r2SCAN+rVV10 gives a 6-atom Au cluster on TiN(111) terminated by a complete NH layer at the positions of the next N layer (lowest-energy 3D or upright configuration) (remark: an idealized termination) a shortest Au-Au bond length in the cluster of 2.61 angstrom, a shortest distance to a surface N atom of 2.20 angstrom, a cluster net charge from Bader analysis of -0.31 e, a sum of the Hirshfeld spin moments of the cluster atoms of 0.0 μ_B and an E_adh (vs. isolated cluster at its as-adsorbed geometry, positive if bound) of 2.27 eV.

r2SCAN+rVV10 predicts that Au_3 supported on CH3-passivated Si(111), every top-layer Si atom capped by a single CH3 (lowest-energy 3D or upright configuration) has a shortest Au-Au bond length in the cluster of 2.54 angstrom, a shortest distance to a surface H atom of 1.95 angstrom, a cluster net charge from Bader analysis of -0.14 e, a sum of the Hirshfeld spin moments of the cluster atoms of 0.9 μ_B and an E_adh (vs. isolated cluster at its as-adsorbed geometry, positive if bound) of 1.01 eV.

r2SCAN+rVV10 predicts that Au_6 on clean β-Si3N4(0001) (lowest-energy 3D or upright configuration) (remark: the surface is metastable, as it has a lower form) has a shortest Au-Au bond length in the cluster of 2.53 angstrom, a shortest distance to a surface N atom of 2.08 angstrom, a cluster net charge from Bader analysis of -0.66 e, a sum of the Hirshfeld spin moments of the cluster atoms of 0.0 μ_B and an E_adh (vs. isolated cluster at its as-adsorbed geometry, positive if bound) of 9.78 eV.

r2SCAN+rVV10 predicts that gold cluster containing 2 atoms on alpha-cristobalite SiO2(101), single silanol density 4.9 per nm² (lowest in energy among the flat-lying isomers) (remark: may include a change of the surface itself; the flat form isn't level) has a shortest Au-Au bond length in the cluster of 2.48 angstrom, a shortest distance to a surface O atom of 2.21 angstrom, a cluster net charge from Bader analysis of -0.03 e, a sum of the Hirshfeld spin moments of the cluster atoms of 0.0 μ_B and an E_adh (vs. isolated cluster at its as-adsorbed geometry, positive if bound) of 1.21 eV.

r2SCAN+rVV10 predicts that Au_5 on Ru(0001)-(2×2)-O (0.25 ML, hcp sites) (lowest-energy 3D or upright configuration) (remark: the slab's magnetism may be an artefact) has a shortest Au-Au bond length in the cluster of 2.69 angstrom, a shortest distance to a surface Ru atom of 2.67 angstrom, a cluster net charge from Bader analysis of -0.53 e, a sum of the Hirshfeld spin moments of the cluster atoms of 0.0 μ_B and an E_adh (vs. isolated cluster at its as-adsorbed geometry, positive if bound) of 8.86 eV.

r2SCAN+rVV10 predicts that an adsorbed Au2 cluster on otherwise adsorbate-free wurtzite ZnO(10-10) (lowest in energy among the flat-lying isomers) has a shortest Au-Au bond length in the cluster of 2.52 angstrom, a shortest distance to a surface O atom of 2.13 angstrom, a cluster net charge from Bader analysis of -0.01 e, a sum of the Hirshfeld spin moments of the cluster atoms of 0.0 μ_B and an E_adh (vs. isolated cluster at its as-adsorbed geometry, positive if bound) of 2.84 eV.

PBEsol gives Au_5 cluster on bare TaN(100) with a distorted cubic structure of the substrate (lowest-energy 3D or upright configuration) (remark: the thin slab's layers came apart, and that gain counts as binding; a soft, vacancy-free slab, unlike the real crystal) a shortest Au-Au bond length in the cluster of 2.76 angstrom, a shortest distance to a surface Ta atom of 2.70 angstrom, a cluster net charge from Bader analysis of -2.02 e, a sum of the Hirshfeld spin moments of the cluster atoms of 0.0 μ_B and an E_adh (vs. isolated cluster at its as-adsorbed geometry, positive if bound) of 8.55 eV.

r2SCAN+rVV10 gives Au_5 cluster supported on a MoS2 monolayer (lowest-energy 3D or upright configuration) a shortest Au-Au bond length in the cluster of 2.63 angstrom, a shortest distance to a surface S atom of 2.32 angstrom, a cluster net charge from Bader analysis of 0.09 e, a sum of the Hirshfeld spin moments of the cluster atoms of 0.3 μ_B and an E_adh (vs. isolated cluster at its as-adsorbed geometry, positive if bound) of 2.49 eV.

r2SCAN+rVV10 predicts that Au_6/hydroxylated α-Al2O3(0001) with 15.3 μ-OH per nm² (lowest-energy 3D or upright configuration) has a shortest Au-Au bond length in the cluster of 2.59 angstrom, a shortest distance to a surface O atom of 2.26 angstrom, a cluster net charge from Bader analysis of -0.17 e, a sum of the Hirshfeld spin moments of the cluster atoms of 0.0 μ_B and an E_adh (vs. isolated cluster at its as-adsorbed geometry, positive if bound) of 2.15 eV.